Calculated properties

Crystal  Case  Theory  Shortest bond length between an O atom of the adsorbate and an Zr atom of the surface [angstrom]  Shortest bond length between an C atom of the adsorbate and an O atom of the surface [angstrom]  Largest W-C bond length change upon adsorption [angstrom]  Largest C-O bond length change upon adsorption [angstrom]
bare m-ZrO2(-111) with adsorbed W(CO)6  coverage 0.75 × 10¹⁴ cm⁻², molecular state  r2SCAN+rVV10  2.20  1.32  0.170  0.132